Calculated properties

CuAu6In (space group P4/mmm) | DFT-r2SCAN | mean Bader basin volume (Cu): 11.7 Å³ | mean Bader basin volume (Au): 18.6 Å³ | mean Bader basin volume (In): 15.2 Å³